First-principles data

Q: What does r²SCAN give for Nb6Cr2Sn intermetallic (Imm2)?
A: The mean distance from Cr to its 14 nearest neighbours is 2.957 Å.